Computed values

1. In5GaAs2Sb4 (space group C2, no. 5): HISS calculated bandgap energy 0.5 eV
2. TiWSe2Te2 (space group P3m1, no. 156), on the lattice of NbWSe2Te2: DFT-LDA DOS within ~0.2 eV of EF 0.377 states/eV per atom
3. Au4Se4Br3F (space group P1): HSE06 hybrid DFT effective mass of electrons 0.39 m₀
4. AgSnP (space group R3m, no. 160): SOGGA (remark: without LO-TO splitting) highest-frequency Γ mode without LO–TO splitting 394 cm-1